First-principles data

When a surface Cu atom (bonded to 9 Cu, and to Br of the adsorbate; level with the adsorbate-free surface's top heavy atom; one of 10 alike) beside reacted GeBr4 (split into Br2Ge (on Cu) and 2 × Br (on Cu)) on clean Cu(111) (coverage 1.14 per nm²) is calculated with RPBE ΔSCF on r²SCAN+rVV10 geometries (remark: its lab check passed, but had no case like this; other products may be lower), the core-level Cu 2p3/2 binding energy (from the Fermi level, calibrated to one measured line) is 932.63 eV and the core-level Cu 2p3/2 binding-energy shift (relative to the substrate's own line) is -0.18 eV.